First-principles data

At the DFT-LDA level, tetragonal C2 Co1 Ni1 (space group P4/mmm) shows a ρ_calc of 7.883 g cm⁻³, an average distance from each atom to its closest neighbor of 2.120 Å, an a-axis lattice constant of 2.455 Å, a lattice parameter c of 4.953 Å and a mean distance d_avg of the 14 nearest atoms from the C site of 2.274 Å.
According to GGA-PBEsol, tetragonal F1 La1 Te1 (space group P4/nmm) has a ρ_calc of 6.971 g cm⁻³, an average distance from each atom to its closest neighbor of 2.807 Å, an a-axis lattice constant of 4.252 Å, a lattice parameter c of 7.524 Å and a mean distance d_avg of the 13 nearest atoms from the Te site of 3.446 Å.
At the GGA-PBEsol level, cubic O6 Pb1 Sb1 Ta1 (space group F-43m) shows a ρ_calc of 8.177 g cm⁻³, an average distance from each atom to its closest neighbor of 2.063 Å, an a-axis lattice constant of 7.896 Å and a mean distance d_avg of the 12 nearest atoms from the Pb site of 2.791 Å.
According to GGA-PBEsol, tetragonal As1 Bi1 Se4 (space group I4_1/a) has a ρ_calc of 6.405 g cm⁻³, an average distance from each atom to its closest neighbor of 2.520 Å, an a-axis lattice constant of 6.402 Å, a lattice parameter c of 15.18 Å and a Se-site bond distance averaged over the first neighbor shell of 2.439 Å.
According to GGA-PBEsol, orthorhombic B2 P3 Sb1 (space group Cmcm) has a ρ_calc of 3.487 g cm⁻³, an average distance from each atom to its closest neighbor of 1.968 Å, an a-axis lattice constant of 3.159 Å, a lattice constant b of 26.50 Å, a lattice parameter c of 5.376 Å and a mean distance d_avg of the 5 nearest atoms from the Sb site of 2.848 Å.
According to r²SCAN, PbRhPAs (space group P3m1) has a ρ_calc of 7.118 g cm⁻³, an average distance from each atom to its closest neighbor of 2.420 Å, an a-axis lattice constant of 3.704 Å, a lattice parameter c of 8.167 Å and a mean distance d_avg of the 4 nearest atoms from the Rh site of 2.280 Å.
According to GGA-PBEsol, monoclinic Ge6 Pb1 Si5 (space group C2) has a ρ_calc of 4.798 g cm⁻³, an average distance from each atom to its closest neighbor of 2.417 Å, an a-axis lattice constant of 12.63 Å, a lattice constant b of 5.659 Å, a lattice parameter c of 7.996 Å and a conventional-cell β of 108.4 °.
When Cd1 Sr1 (Pm-3m) is measured, a = 4.011 Å (CsCl type). At the GGA-PBE level, cubic Cd1 Sr1 (space group Pm-3m) shows a ρ_calc of 4.925 g cm⁻³, an average distance from each atom to its closest neighbor of 3.525 Å, an a-axis lattice constant of 4.071 Å and a mean distance d_avg of the 8 nearest atoms from the Cd site of 3.525 Å.
According to GGA-PBE, hexagonal Ag1 Ru1 (space group P-6m2) has a ρ_calc of 10.97 g cm⁻³, an average distance from each atom to its closest neighbor of 2.747 Å, an a-axis lattice constant of 2.747 Å, a lattice parameter c of 4.841 Å and a mean distance d_avg of the 12 nearest atoms from the Ru site of 2.820 Å.
At the r²SCAN level, orthorhombic Ca1 Hf2 O6 Sn1 (space group Amm2) shows a ρ_calc of 7.312 g cm⁻³, an average distance from each atom to its closest neighbor of 2.059 Å, an a-axis lattice constant of 8.123 Å, a lattice constant b of 5.768 Å, a lattice parameter c of 5.930 Å and a mean distance d_avg of the 5 nearest atoms from the Ca site of 2.497 Å.
At the GGA-PBEsol level, monoclinic ordered AlP0.4As0.6 (space group Cm) shows a ρ_calc of 3.197 g cm⁻³, an average distance from each atom to its closest neighbor of 2.405 Å, an a-axis lattice constant of 13.12 Å, a lattice constant b of 3.958 Å, a lattice parameter c of 9.692 Å and a conventional-cell β of 119.5 °.
According to rev-vdW-DF2, trigonal Mo3 Se5 Te3 Zr1 (space group P3m1) has a ρ_calc of 6.972 g cm⁻³, an average distance from each atom to its closest neighbor of 2.654 Å, an a-axis lattice constant of 3.510 Å, a lattice parameter c of 25.83 Å and a mean distance d_avg of the 6 nearest atoms from the Mo site of 2.664 Å.
According to GGA-PBE, tetragonal O6 Sn1 Sr2 Zr1 (space group P4/mbm) has a ρ_calc of 5.732 g cm⁻³, an average distance from each atom to its closest neighbor of 2.190 Å, an a-axis lattice constant of 5.790 Å and a lattice parameter c of 8.315 Å.
At the rev-vdW-DF2 level, trigonal Ge3 S1 Se5 (space group P3m1) shows a ρ_calc of 5.307 g cm⁻³, an average distance from each atom to its closest neighbor of 2.558 Å, an a-axis lattice constant of 3.589 Å, a lattice parameter c of 18.09 Å and a mean distance d_avg of the 6 nearest atoms from the Ge site of 2.563 Å.
As measured, V4AlC3 (P63/mmc) has a density of 5.16 g/cm³ (theoretical density from lattice parameters) and a = 2.93, c = 22.74 Å. According to GGA-PBE, V4AlC3 MAX phase (space group P63/mmc) has a ρ_calc of 5.271 g cm⁻³, an average distance from each atom to its closest neighbor of 2.122 Å, an a-axis lattice constant of 2.919 Å, a lattice parameter c of 22.78 Å and a V-site bond distance averaged over the first neighbor shell of 2.054 Å.
At the PBE+D3(BJ) level, trigonal S4 Ti1 V1 (space group P-3m1) shows a ρ_calc of 3.705 g cm⁻³, an average distance from each atom to its closest neighbor of 2.374 Å, an a-axis lattice constant of 3.261 Å, a lattice parameter c of 11.05 Å and a mean distance d_avg of the 6 nearest atoms from the V site of 2.360 Å.